Calculated properties

HSE06 hybrid DFT run on Pt2AgGa2 (space group P4/mbm), (100) surface, 3.7 Å film (remark: doubtful) finished: work function = 4.79 eV
HSE06 hybrid DFT run on Rb2LaBiSe4 (space group P2/m, monoclinic), neutral rubidium-on-lanthanum antisite defect (Rb_{La}), 32-atom cell finished: calculated max. energy gap near E_F = 1.971 eV, calculated electronic gap between occupied and empty levels = 0.000 eV, maximum local spin moment = 0.125 μB
DFT (PBEsol) run on LaPt2Ga (space group P6_3/mmc, hexagonal), (11-20) slab, 10.9 Å film finished: surface energy γ = 1.27 J/m2
DFT (PBEsol) run on Fe2Si3 (space group P-3m1, trigonal), neutral silicon vacancy (V_{Si}) (6-fold site), 30-atom cell (remark: doubtful) finished: total magnetization of the cell = 3.05 μB
DFT (PBEsol) run on Y4InSe3 (space group I4/mmm, tetragonal) finished: C33 = 186.2 GPa, C44 = 25.13 GPa, Hill-averaged Poisson ratio = 0.265, polycrystalline P-wave velocity = 4.650 km/s, isotropic aggregate V_S = 2.629 km/s, Debye temperature (elastic) = 299.7 K
PBEsol+U+SOC run on post-perovskite magnesium metagermanate, ruthenium substitutional on germanium (Ru_{Ge}), 1 in 6 finished: total magnetization of the cell = 1.979 μB, largest orbital moment magnitude on any atom = 0.117 μB
BEEF-vdW run on Zr3Pt2Ni (space group P21/m) (remark: doubtful: it includes the strain energy of another functional's geometry) finished: E_f = -0.82 eV per atom
HSE06 hybrid DFT run on La3Te2S (space group P-3m1) finished: near-Fermi-level density of states (DOS, window half-width ≈ 0.2 eV) = 0.549 states/eV per atom
HSE06 hybrid DFT run on NbW3Se5Te3 (space group Cm), neutral Se vacancy (site 1 of 5), 24-atom cell finished: near-Fermi-level density of states (DOS, window half-width ≈ 0.4 eV) = 0.226 states/eV per atom
TASK run on GaAlPAs (space group P3m1), (11-20) surface, 3.9 Å film finished: electron affinity χ = 3.09 eV
DFT (PBEsol) run on Sc6GeSe2S3 (space group C2/m, monoclinic), (010) slab, 11.2 Å film finished: surface energy γ = 1.01 J/m2
HSE06 hybrid DFT run on Sn2HgBi2 (space group P-1), (001) surface, 17.2 Å film finished: work function = 4.13 eV